DFT results

compound; space group; case; method; remark; result; experiment
Ba2La2CoTe2O12; R-3; neutral O vacancy (next to 1 Te), 38-atom cell; r²SCAN; -; "total magnetization of the cell 6 μ_B; largest local spin magnetic moment μ_spin 2.632 μ_B"; -
Co2TiSnO6; R3; -; rigid-ion Morse (force field); -; bulk modulus B0 148 GPa; -
RuMoHf2; P4/mmm, #123; (110) facet, film 6.8 angstroms in thickness; HSEsol; -; electron work function 4.40 eV; -
PtLi8O6; R-3, #148; substitutional N impurity at the O site, doped with 16.7% nitrogen; GGA-PBEsol; doubtful; computed widest gap in the density of states around EF 1.398 eV; -
InGa3N2As2; R3m; P substituting for N (next to 3 Ga and 1 In), 1 in 8; BLYP; doubtful: it includes the strain energy of another functional's geometry; substitutional energy -1.43 eV; -
MnNaK2Cl6; I4/m, #87; substitutional Cs impurity at the K site, 1 of 6 replaced; GW (G0W0@r²SCAN); doubtful; computed widest gap in the density of states around EF 2.732 eV; -
CoFeTaTi; F-43m, #216; -; PBEsol+DMFT; -; "largest screened d-shell local moment in the paramagnetic phase 0.657 μ_B; maximum equal-time d-shell moment 1.786 μ_B"; -
Zn3CdTe4; P-4m2, #115; neutral Cd on the Te site (next to 4 Zn), 32 atoms per supercell; GGA-PBEsol; -; "computed widest gap in the density of states around EF 0.635 eV; computed HOMO-LUMO gap 0.000 eV"; -
AgCoHf4; P4/mmm, #123; substitutional Cu impurity at the Ag site, 1 of 4 replaced; GGA-PBEsol; -; "DOS near EF (about ±0.4 eV) 0.714 states/eV per atom; spin polarization near EF -6.94 %; total magnetization of the cell 1.616 μ_B; largest local spin magnetic moment μ_spin 0.498 μ_B"; -
rock-salt CeN; -; (110) facet, film 7.1 angstroms in thickness; optPBE-vdW; -; DOS near EF (about ±0.2 eV) 2.785 states/eV per atom; -
Zn7PtSr2; P-4m2, #115; -; r²SCAN+SOC; -; DOS near EF (about ±0.4 eV) 0.449 states/eV per atom; -
ZnCu2Au; -; (110)-cut slab, film thickness ca. 9 Å, Miller indices {101} referred to the underlying tetragonal lattice; GGA-PBEsol; -; "a 4.456 Å; unit cell dimension b 5.514 Å; mean distance to the closest neighbouring atom 2.587 Å; thickness t measured between outermost atomic centres 6.827 Å"; -
RhCo2Ni3Al6; Amm2; -; r²SCAN+rVV10; -; DOS near EF (about ±0.4 eV) 0.474 states/eV per atom; -
Sc4CNSe2; P2/m, #10; neutral Sc-site vacancy (next to 2 C and 1 N), 32-atom cell, chemical potentials of the pure elements; HSE; doubtful: it includes the strain energy of another functional's geometry; formation energy E_f 3.91 eV; -
HfCu2BaSe4; I222, #23; (001) facet, film 12.7 angstroms in thickness; GGA-PBEsol; -; ionization potential (IP) 5.20 eV; -
KTlTe2; I4/mcm; As substituting for Te, 1 in 16; optB86b-vdW; -; "total magnetization of the cell 1 μ_B; largest local spin magnetic moment μ_spin 0.297 μ_B"; -
VS; P-6m2, #187; substitutional In impurity at the vanadium site, 1 of 18 replaced; LDA; doubtful: it includes the strain energy of another functional's geometry; substitutional energy 4.84 eV; -
Co-åkermanite (CoCa2Si2O7); -; substitutional Y impurity at the Ca site, 1 of 8 replaced; PBEsol+DMFT; -; "largest screened d-shell local moment in the paramagnetic phase 2.882 μ_B; maximum equal-time d-shell moment 2.904 μ_B"; -
SnIn3Au3; R-3, #148; -; r²SCAN; -; "a 8.214 Å; cell parameter along the c axis 17.39 Å"; -
SnNiRh2; Fm-3m, #225; -; LDA; -; magnetization M 0.21 μB per atom; saturation moment per atom 0.15 μB (L2_1 Heusler, 4.2 K, in 66 kOe field)
Mo2V3; R-3m, #166; neutral vanadium-site vacancy (next to 7 Mo and 7 V), 35 atoms per supercell; r²SCAN; -; "average outward displacement of the defect's nearest neighbors -0.018 Å; maximum atomic displacement in the host lattice 0.108 Å"; -
Sn7CdO8; Pmm2, #25; -; LDA; -; DOS near EF (about ±0.4 eV) 0.116 states/eV per atom; -
Y4Ru3Ni; -; (100) film, about 7 Å thick ({110} on the underlying cubic axes); GGA-PBEsol; -; "a 4.743 Å; unit cell dimension b 13.38 Å; mean distance to the closest neighbouring atom 2.804 Å; thickness t measured between outermost atomic centres 4.899 Å"; -
Ni2CoMo3Si3; Imm2, #44; (100) facet, film 5.5 angstroms in thickness; r²SCAN; -; surface formation energy 2.05 J/m^2; -